Calculated properties

DFT-r2SCAN predicts that an InRh₂Mg(110) slab (Fm3̄m) (4.4 Å thick layer) has a WF of 4.30 eV.